orthorhombic SiO2 (silicon(IV) oxide) [#31] by r2SCAN+rVV10 => magnetization M 0.0 μ_B/atom
Cs3LaCl6 [Fm-3m] by r2SCAN+rVV10 => magnetization M 0.0 μ_B/atom